H$_{12}$Si$_{108}$ model of a-Si:H with 10% H, reaction Si-Si + HBr → Si-Br + H-Si of one molecule with one Si-Si bond, chosen typical bond 2.29 Å, attacked Si 1×H + 3×Si, leaving Si 4×Si at 103°, 113°, 123° to the bond by r2SCAN+rVV10 (remark: not checked against measurements; a learned potential made the glass; some cells of the glass have a lower form) → encounter complex energy relative to the infinitely separated molecule and glass 1.15 eV
hydrogenated amorphous silicon carbide (SiC:H) with 42% H (modelled as Si40C44H60), reaction Si-C + H2S → Si-SH + H-C of one molecule with one Si-C bond, at one 1.9 Å bond picked for a low transition state, with the attacked Si bonded to 4 C, and the leaving C to 4 Si at angles of 84°, 104° and 136° to the bond by r2SCAN on r2SCAN+rVV10 geometries (remark: not checked against measurements; the glass is a bond-switching model) → encounter complex energy relative to the infinitely separated molecule and glass 0.42 eV
densified form of amorphous SiO$_2$, reaction Si-O + H2 → Si-H + H-O of one molecule with one Si-O bond, single reaction site picked for a low TS: breaking bond 1.65 Å, first shell of attacked Si 4 O, first shell of leaving O 2 Si, angle at leaving atom 124° by r2SCAN on r2SCAN+rVV10 geometries (remark: not checked against measurements; the glass is a bond-switching model) → encounter complex energy relative to the infinitely separated molecule and glass 0.45 eV
hydrogenated a-SiCN containing 21 atom % H (Si$_{46}$N$_{32}$C$_{26}$H$_{28}$ supercell), reaction Si-C + H2 → Si-H + H-C of one molecule with one Si-C bond, for a single site chosen for its low-energy transition state, bond length 2.03 Å, the Si under attack bound to 2 N and 2 C and the departing C to 4 Si, Si–C–Si angles to the bond 112°, 121° and 131° by PBE0-D3(BJ) on r2SCAN+rVV10 geometries (remark: not checked against measurements; the glass is a bond-switching model; this glass's gap and easiest reactions may be those of defects) → encounter complex energy relative to the infinitely separated molecule and glass -0.02 eV
amorphous GeS2, reaction S-S + HCl → S-Cl + H-S of one molecule with one S-S bond, at one 2.06 Å bond picked for a low product, with the attacked S bonded to 1 S and 1 Ge, and the leaving S to 1 S and 1 Ge at an angle of 114° to the bond by r2SCAN on r2SCAN+rVV10 geometries (remark: not checked against measurements; a learned potential made the glass) → encounter complex energy relative to the infinitely separated molecule and glass -0.23 eV
La$_2$Hf$_2$O$_7$ glass, reaction La-O + H2O → La-OH + H-O of one molecule with one La-O bond, at one 2.42 Å bond chosen for a low-lying TS, where the attacked La has 6 O neighbors and the leaving O has 1 Hf and 2 La, at 104° and 131° to the bond by rev-vdW-DF2 on r2SCAN+rVV10 geometries (remark: not checked against measurements; a learned potential made the glass; other bonds change too; the search is unsure in glasses with a metal; the energy may include a settling of the glass) → encounter complex energy relative to the infinitely separated molecule and glass -0.82 eV
Si$_2$N$_2$O glass, reaction Si-O + H2S → Si-SH + H-O of one molecule with one Si-O bond, representative scissile bond of 1.61 Å, attacked Si center bearing 1 O and 3 N, departing O 2-fold coordinated by Si with a bond angle of 163° by rev-vdW-DF2 on r2SCAN+rVV10 geometries (remark: not checked against measurements; a learned potential made the glass; other bonds change too) → encounter complex energy relative to the infinitely separated molecule and glass 0.83 eV
amorphous LaAlO3, reaction Al-O + H2O → Al-OH + H-O of one molecule with one Al-O bond, at one 1.75 Å bond picked as typical, with the attacked Al bonded to 4 O, and the leaving O to 2 Al and 2 La at angles of 85°, 121° and 126° to the bond by r2SCAN on r2SCAN+rVV10 geometries (remark: not checked against measurements; a learned potential made the glass; other bonds change too; the search is unsure in glasses with a metal) → encounter complex energy relative to the infinitely separated molecule and glass 0.69 eV
GeSe$_2$ glass, reaction Ge-Se + H2S → Ge-SH + H-Se of one molecule with one Ge-Se bond, single reaction site picked for a low TS: breaking bond 2.44 Å, first shell of attacked Ge 2 Se, first shell of leaving Se 2 Ge, angle at leaving atom 94° by r2SCAN on r2SCAN+rVV10 geometries (remark: not checked against measurements; a learned potential made the glass) → encounter complex energy relative to the infinitely separated molecule and glass 0.20 eV
GeSe glass, reaction Ge-Se + H2 → Ge-H + H-Se of one molecule with one Ge-Se bond, for a single 2.48 Å bond selected for its low transition-state energy, attacked Ge coordinated by 2 Se and 2 Ge, leaving Se by 2 Ge, Ge–Se–Ge angle 86° by PBE0-D3(BJ) on r2SCAN+rVV10 geometries (remark: not checked against measurements; a learned potential made the glass) → encounter complex energy relative to the infinitely separated molecule and glass -0.03 eV
Al$_2$SiO$_5$ glass, reaction Al-O + NH3 → Al-NH2 + H-O of one molecule with one Al-O bond, one bond selected for low TS and product energies, r = 1.72 Å, CN(attacked Al) = 4 O, CN(leaving O) = 2 Al, angle at the leaving atom 169° by PBE0-D3(BJ) on r2SCAN+rVV10 geometries (remark: not checked against measurements; a learned potential made the glass; other bonds change too; the search is unsure in glasses with a metal) → encounter complex energy relative to the infinitely separated molecule and glass -1.80 eV
hydrogenated amorphous carbon (a-C:H) with 36% H (modelled as C96H54), reaction C=C + HCl → C(Cl)-CH of one molecule with one C=C bond, at one 1.37 Å bond picked for a low product, with the attacked C bonded to 1 H and 2 C, and the double bond's other C to 3 C at angles of 108° and 127° to the bond by rev-vdW-DF2 on r2SCAN+rVV10 geometries (remark: not checked against measurements; the glass is a bond-switching model; other bonds change too; the molecule is no longer intact at the start) → encounter complex energy relative to the infinitely separated molecule and glass -1.13 eV
SnO$_2$ glass, reaction Sn-O + NH3 → Sn-NH2 + H-O of one molecule with one Sn-O bond, for cleavage of one 2.05 Å bond selected for a low transition-state energy, where the attacked Sn has 5 O neighbors and the departing O has 3 Sn neighbors, with angles of 106° and 126° to the bond at that O by r2SCAN on r2SCAN+rVV10 geometries (remark: not checked against measurements; a learned potential made the glass; other bonds change too; the search is unsure in glasses with a metal) → encounter complex energy relative to the infinitely separated molecule and glass -0.02 eV
TiSi$_2$O$_6$ glass, reaction Si-O + NH3 → Si-NH2 + H-O of one molecule with one Si-O bond, scission of one typical 1.6 Å bond, first shell of attacked Si: 4 O, of departing O: 1 Si + 2 Ti, O-centered angles involving this bond 100° and 151° by rev-vdW-DF2 on r2SCAN+rVV10 geometries (remark: not checked against measurements; a learned potential made the glass; other bonds change too; the search is unsure in glasses with a metal; includes a lasting rearrangement of the glass) → encounter complex energy relative to the infinitely separated molecule and glass -0.23 eV
BSG oxide with a 4:15 B-to-Si atomic ratio (simulation cell Si$_{30}$B$_8$O$_{72}$), reaction B-O + H2 → B-H + H-O of one molecule with one B-O bond, single site chosen for a low-energy product: bond length 1.38 Å, B under attack with 3 O neighbors, departing O with 2 B neighbors and a bond angle of 130° by r2SCAN+rVV10 (remark: not checked against measurements; the glass is a bond-switching model) → encounter complex energy relative to the infinitely separated molecule and glass -0.10 eV
organosilicate glass (SiCOH) with CH2 as a quarter of its bridges (modelled as Si32C16O48H32), reaction Si-C + HBr → Si-Br + H-C of one molecule with one Si-C bond, at one 1.84 Å bond picked as typical, with the attacked Si bonded to 3 O and 1 C, and the leaving C to 2 H and 2 Si at angles of 110°, 110° and 110° to the bond by r2SCAN on r2SCAN+rVV10 geometries (remark: not checked against measurements; the glass is a bond-switching model) → encounter complex energy relative to the infinitely separated molecule and glass -0.27 eV